Computed values

tetragonal lead palladium sulfide (Pb15PdS32) [No. 79] was studied in HSE06 hybrid DFT, where its theoretical density equals 6.11 g/cm³ and its signed distance to the hull of all other phases (positive above) equals 68 meV/atom.
Within r2SCAN meta-GGA, Li2NbO3 [Immm] is found to have a theoretical density of 4.69 g/cm³, a signed distance to the hull of all other phases (positive above) of 82 meV/atom, an E_coh of 5.56 eV atom⁻¹ and a D(E_F) of 0.22 per eV per atom.